Formula; Space group; Case; Theory; Remark; Total magnetic moment per atom [μ_B/atom]
CaCrRh2; P4/mmm; at 6 GPa; OFR2; -; 0.6
Pd₁₁Mn; Immm; AFM, alternating (110) planes; r²SCAN; -; 0.0
Fe₄VSc₃; R3̄m; -; r²SCAN; doubtful; 0.6
MnRb₂Cl₆; Fm3̄m; two-up, two-down spin sequence; HSE; -; 0.0
Fe₃NiO₆; Cmmm; -; MS0; not the ground state; 0.7
GaCoLuO₄; Cm; -; r2SCAN+rVV10; -; 0.0
Al₄CuCo₃; P3m1; -; MS-B86bl; -; 0.6
FeCoLiO₃; C2; -; GGA-PBEsol; doubtful: it relaxed to a cell whose proportions differ from the given one's by over 8%; 0.2